pristine (10-10) facet of β-phase Si3N4, surface N atom (bonded to 2 Si, and to B of the adsorbate; level with the adsorbate-free surface's top heavy atom) beside reacted BCl3 (split into BCl2 (on N) and Cl (on Si)), at a coverage of 0.76/nm² by HSE06 ΔSCF on r²SCAN+rVV10 geometries (remark: its lab check passed, but had no case like this; other products may be lower) => N 1s BE (vs. E_vac of the adsorbate-free surface, one-point calibration to experiment) 403.69 eV, N 1s binding energy shift relative to the substrate peak 0.10 eV